Computed values

OFR2 gives Cu2Pt9Mo (P4/mmm, tetragonal) an electronic DOS in a window of about ±0.4 eV centered on the Fermi energy of 0.983 states/eV per atom.